First-principles data

We ran DFT-HSE06 on Cu14GeMn (P4/mmm, no. 123) and found that its total magnetic moment per atom is 0.3 Bohr magnetons per atom.